Simulation summary

crystal  system  method  remark  result
gaseous CoCp(CO)(CNMe)  name: carbonyl(cyclopentadienyl)(methyl isocyanide)cobalt  ωB97M-V without VV10//ωB97X-D3(BJ)  -  permanent dipole moment 4.32 D
gaseous Ni(CH3C(O)O)Cp  -  ωB97X-D3(BJ)  -  total dipole moment 0.40 D
gaseous TaHCp2Cl2  -  ωB97X-D3(BJ)  -  total dipole moment 7.35 D
gaseous PtO(CH3)2(CO)  -  ωB97X-D3(BJ)  -  total dipole moment 4.07 D
gaseous Mo(HCOO)F4  -  ωB97X-D3(BJ)  -  total dipole moment 2.57 D
gaseous Cu(cyclo[CH2CH2CHCHCH2CHCHCH])(hfac)  hfac: hexafluoroacetylacetonate  ωB97X-D3(BJ)  -  total dipole moment 5.14 D
gaseous InCp3  name: tris(cyclopentadienyl)indium  ωB97M-V without VV10//ωB97X-D3(BJ)  -  permanent dipole moment 0.06 D
gaseous MgC18H40N2Si2, the monomer of Mg2(C9H20NSi)4 (C9H20NSi has SMILES C[Si](C)(C)[N-]C1CCCCC1)  from the solid, SG P-1, 1 formula unit in the primitive cell  rev-vdW-DF2  -  permanent dipole moment 0.46 D; lowest harmonic vibrational frequency 9 1/cm
gaseous Pt(MeCp)(CH3)(NH2)2  -  ωB97X-D3(BJ)  -  total dipole moment 1.97 D
gaseous Y(C11H24N3)(C5H5)2 (C11H24N3 has SMILES CC(C)[N-]C(=NC(C)(C)C)NC(C)C)  from the crystal with space group Pbca, 8 formula units per primitive cell, hypothetical packing copied from the Er analogue  rev-vdW-DF2  -  permanent dipole moment 3.97 D; average Y–N bond length 2.322 angstrom; average Y–C bond length 2.667 angstrom
gaseous BMe3(SMe2)  name: (dimethyl sulfide)trimethylboron  ωB97M-V without VV10//ωB97X-D3(BJ)  -  permanent dipole moment 4.06 D
gaseous Mn(C3HF4)(CO)5 (C3HF4 has SMILES FC(F)=[C-]C(F)F)  from the crystal, s.g. P21/c, 4 f.u./primitive cell  rev-vdW-DF2  -  permanent dipole moment 1.18 D; lowest harmonic vibrational frequency 13 1/cm; average Mn–C bond length 1.886 angstrom
gaseous TaH2Cl3  -  ωB97X-D3(BJ)  -  total dipole moment 0.38 D
gaseous Mg2(C8H17N2)4 (C8H17N2 has SMILES CC[N-]C(C)=NC(C)(C)C)  from the crystal with space group P21/c, 4 formula units per primitive cell, an ordered model of a disordered crystal  rev-vdW-DF2  -  permanent dipole moment 0.07 D; average Mg–N bond length 2.167 angstrom; average Mg-Mg separation across bridges 3.065 angstrom
gaseous triplet Ni(NH2)2(CO)3  -  ωB97X-V  a species has a lower, rearranged form; a species is a high-lying triplet, not what would really form  total dipole moment 3.13 D
gaseous W(OH)(SH)Cl4  -  ωB97X-D3(BJ)  -  total dipole moment 2.09 D
gaseous Y(OEt)3  name: triethoxoyttrium  ωB97M-V without VV10//ωB97X-D3(BJ)  -  permanent dipole moment 0.08 D
gaseous In(CH3)2(OH)  -  ωB97X-D3(BJ)  -  total dipole moment 2.50 D
gaseous Re(C10H15)(CO)3 (C10H15 has SMILES CC1=C(C)CC(C)=C(C)[CH-]1)  from the crystal with space group P21/c, 4 formula units per primitive cell, hypothetical packing copied from the Mn analogue  rev-vdW-DF2  -  permanent dipole moment 5.60 D; lowest harmonic vibrational frequency 39 1/cm; average Re–C bond length 2.181 angstrom
gaseous TaH3(NH2NH)Cp  -  ωB97X-D3(BJ)  -  total dipole moment 3.77 D
gaseous IrH(C2H4)(acac)(CH3)  acac: acetylacetonate  ωB97X-D3(BJ)  -  total dipole moment 2.90 D
gaseous CoCpF  -  ωB97X-D3(BJ)  -  total dipole moment 3.52 D
gaseous Co(C10H16BN4)2 (C10H16BN4 has SMILES Cc1cc(C)n([BH2-]n2nc(C)cc2C)n1)  from the crystal, s.g. P21/c, 4 f.u./primitive cell  rev-vdW-DF2  -  permanent dipole moment 3.10 D; average Co–N bond length 1.960 angstrom
gaseous CH3GeH2Si(CH3)2N(CH3)CH3  -  ωB97X-D3(BJ)  -  total dipole moment 1.20 D